Computed values

Q: What does HSEsol give for a free-standing 2D crystal of BiSbSeTe2?
A: The E_vac − E_VBM is 5.62 eV.

Q: What does DFT (PBEsol) give for a free-standing 2D crystal of O4PbS?
A: The E_vac − E_VBM is 7.17 eV.

Task: estimate the RPBE result for a free-standing 2D crystal of Se2Sn.
Answer: E_vac − E_VBM 6.04 eV

Task: estimate the HSE06 hybrid DFT result for a free-standing 2D crystal of AuCl2CuO4.
Answer: E_vac − E_VBM 7.81 eV

Task: estimate the DFT (PBEsol) result for a free-standing 2D crystal of O2SnZn (remark: doubtful).
Answer: E_vac − E_VBM 6.69 eV

Task: estimate the DFT (PBE) result for a free-standing 2D crystal of SSeSn (+1.5% in-plane uniaxial strain perpendicular to the shortest lattice vector).
Answer: E_vac − E_VBM 6.12 eV

Task: estimate the r2SCAN meta-GGA result for a sheet of CdO.
Answer: E_vac − E_VBM 4.31 eV

Q: What does WC give for a free-standing 2D crystal of Bi2GeTe4?
A: The E_vac − E_VBM is 5.25 eV.